{"formula": "vacant O site near the boundary between non-crystalline ZrO2 and non-crystalline Al2O3", "case": "at a depth of 0.6 Å in amorphous ZrO2 from interface 1", "xc": "TASK", "remark": "one site in one model; the same calculation in HSE06 missed its lab check", "transition level above valence band of amorphous ZrO2 (+1/0) [eV]": 3.56}
{"formula": "silicon", "case": "nitrogen–bismuth complex (N_i–Bi_Si), spin-polarized, total moment 1 μB at charge state +1 and 0 μB at charge state 0", "xc": "DD-r2SCAN", "remark": "such values missed their lab check", "vertical emission energy if radiative (electron capture at charge +1) [eV]": 0.42, "vertical photoionization energy (electron release from charge 0) [eV]": 1.10, "vertical emission energy if radiative (hole capture at charge 0) [eV]": 0.05, "vertical photoionization energy (hole release from charge +1) [eV]": 0.73}
{"formula": "amorphous In-Ga-Zn-O (In:Ga:Zn = 10:1:1)", "case": "In atom (bonded to 5 O and 1 H; to 6 O without the defect; 1.87 Å from the defect) at an O vacancy holding two H (charge 0; as two H on metals; the missing O was bonded to 2 In and 1 Ga; nearest metals In at 1.8 Å, In at 2.1 Å, Ga at 2.9 Å, In at 3.2 Å and In at 3.5 Å)", "xc": "r2SCAN meta-GGA", "remark": "such values missed their lab check, which had only other elements; a learned potential made the glass", "quadrupole coupling C_Q of ¹¹⁵In [MHz]": 181, "field-gradient asymmetry η": 0.81}
{"formula": "bare anatase TiO2(101)", "case": "F atom (in C4F6; bonded to C; F-C 1.34 Å; one of 3 alike) of reacted hexafluorobutadiene (rearranged), coverage 0.86 per nm²", "xc": "r2SCAN+rVV10", "remark": "other products may be lower", "height above the adsorbate-free surface's top heavy atom [Å]": 2.8}
{"formula": "α-cristobalite SiO2(101) with 4.9 single silanols per nm²", "case": "band of the Si-O stretch of OH bonded to Si (the higher in wavenumber of 2 such; one mode per cell) at the reacting site after the step O-Ru(C5H5)(CO)2* + H2O → O-Ru(OH)(CO)2* + CpH (earlier: RuCpEt(CO)2 binds at O-H and loses Et as C2H6), 1.6 nm² cell", "xc": "r2SCAN+rVV10", "remark": "such values missed their lab check in r2SCAN+rVV10; the product may have lower forms", "harmonic wavenumber [cm-1]": 977, "harmonic wavenumber with D in place of H [cm-1]": 973}
{"formula": "amorphous Ga-Zn-O with Ga:Zn = 2:1", "case": "O atom (neighbours Ga at 1.84 Å (which has 4 O), Ga at 1.88 Å (4 O), Ga at 1.92 Å (5 O); 1.85 Å from the defect) at an O vacancy (charge +2; the missing O was bonded to 2 Ga and 1 Zn; nearest metals Ga at 1.9 Å, Ga at 2.2 Å, Zn at 2.5 Å, Ga at 3.4 Å and Ga at 3.5 Å)", "xc": "r2SCAN with a full core hole", "remark": "such values missed their lab check; a learned potential made the glass", "shift of the onset of the O K-edge absorption (relative to the same atom without the defect) [eV]": 0.34, "shift of the centroid of the O K-edge absorption (relative to the same atom without the defect) [eV]": -0.12}
{"formula": "hydroxylated monoclinic HfO2(001) surface (7.6 bridging OH/nm²)", "case": "O atom (bonded to H and O; accepting an H bond from O, donating an H bond to O) of intact adsorbed H2O2, 0.95 nm⁻² coverage", "xc": "PBEsol ΔSCF on r2SCAN+rVV10 geometries", "remark": "its lab check passed, but had no case like this; less sure, as electrons probably drifted into a level that the hole pulls down", "core-level O 1s binding energy (from the vacuum level of the adsorbate-free surface, calibrated to one measured line) [eV]": 538.41, "core-level O 1s binding-energy shift (relative to the substrate's own line) [eV]": 3.01}
{"formula": "a shorted capacitor of polar (Pca21) Hf0.5Zr0.5O2 (001) on Ti-ended TiN(111) and under RuAl(110)", "case": "8 cation planes thick, ordered alloy, rock-salt TiN and CsCl-type RuAl strained to fit the film, abrupt single-domain model, polarization counted from cubic fluorite, polarized toward the top interface", "xc": "RPBE on r2SCAN+rVV10 geometries", "remark": "not checked against measurements", "out-of-plane electric field in the film (negative if it opposes the polarization) [MV/cm]": 4.5}
{"formula": "F diffusion along the Rh Σ5(001) twist GB (fcc)", "xc": "r2SCAN meta-GGA", "remark": "this method missed its lab check", "migration barrier of the pair of substitutional F and a vacancy on Rh sites (along [310]) [eV]": 1.16, "migration barrier of the pair of substitutional F and a vacancy on Rh sites (along [-130]) [eV]": 1.14, "migration barrier of the interstitial F (along [310]) [eV]": 0.89, "migration barrier of the interstitial F (along [-130]) [eV]": 0.89}
{"formula": "(01-12) surface of α-AlF3 at its hexacoordinate site", "case": "ligand transfer F* + AlCl(CH3)2 → Cl* + AlF(CH3)2, which hands Cl to a top Al atom (originally bonded to 6 F; already with 2 Cl in place of as many F), 1.92 nm² supercell", "xc": "ωB97M-V//r2SCAN+rVV10", "remark": "not checked against measurements", "adsorption energy before reaction (negative if bound) [eV]": -2.23}
{"formula": "(0001)-oriented 4H-SiC in which every outermost silicon atom carries one hydrogen atom", "case": "etch step (*C)3Si• + ClF3(g) → (*C)3SiF + ClF2(g) (the dangling bond taking F from ClF3), cell area 0.98 nm²", "xc": "HSE06-D3(BJ)//r2SCAN+rVV10 with a ωB97M-V cluster correction", "remark": "not checked against measurements; a state is metallic, and so sensitive to the k-mesh; a structure isn't fully relaxed; its electronic state is in doubt; on the hexagonally stacked one of this polytype's two terraces", "desorption energy of the gaseous product [eV]": 0.05}
{"formula": "monoclinic ZrO2", "sg": "P21/c", "case": "In on Zr's site, charge 0, spin 1/2, about C1 symmetry, nucleus: O with 2 Zr at 2.02 to 2.15 Å and 1 In at 2.12 Å, 3.04 Å from the atom with the most spin", "xc": "r2SCAN on HSE06 geometries", "remark": "a lower, rearranged state exists", "quadrupole coupling eQVzz/h of ¹⁷O [MHz]": -2.49, "net spin on the atom (in its Voronoi cell) [electrons]": 0.023}
{"formula": "Ru substituting for Si at the coherent interface of C54 TiSi2(001) with O-terminated α-quartz SiO2(0001)", "case": "most stable site, one solute atom per 0.59 nm², matched at 1:1 surface cells, rotated by 0.1°, SiO2 strained by -2.9% and -3.4%, with a the shortest axis and c the longest", "xc": "r2SCAN meta-GGA", "remark": "an idealized interface, with no sites tried inside the SiO2", "shortest Ru-Si distance from the solute [Å]": 2.27, "shortest Ru-Ti distance from the solute [Å]": 2.52, "Bader charge of the Ru solute [e]": -1.08, "Voronoi volume of the Ru solute [Å³]": 14.6}
{"formula": "alpha-alumina", "case": "silicon–nitrogen complex (SiAl–NO), charge +1, spin 1/2, about C1 symmetry, nucleus: Al with 5 O at 1.86 to 1.97 Å and 1 N at 1.93 Å, 1.93 Å from the atom with the most spin", "xc": "DD-PBE0 on HSE06 geometries", "remark": "the isotropic part lacks core polarization", "isotropic ²⁷Al hyperfine coupling a [MHz]": -21.0, "axial ²⁷Al hyperfine coupling b (A∥ = a + 2b) [MHz]": 1.32}
{"formula": "Al3O3N (amorphous)", "case": "reaction Al-O + H2 → Al-H + H-O of one molecule with one Al-O bond, at one 1.84 Å bond picked as typical, with the attacked Al bonded to 3 O and 1 N, and the leaving O to 3 Al at angles of 112° and 141° to the bond, in the product", "xc": "r2SCAN+rVV10", "remark": "a learned potential made the glass; other bonds change too; the molecule falls apart with no barrier", "Bader charge of the attacked Al [e]": 2.45, "Bader charge of the leaving O [e]": -1.54, "Bader charge of the molecule's attacking H [e]": -0.74, "Bader charge of the transferred H [e]": 0.57}
{"formula": "Al(CH3)2Cl adsorbed on I-precovered (5.7 nm⁻²) Al-terminated Al3Ta(110)", "case": "supercell area of 1.4 nm²", "xc": "rev-vdW-DF2", "remark": "this method missed its lab check on clean surfaces", "adsorption energy (negative if bound) [eV]": -1.01}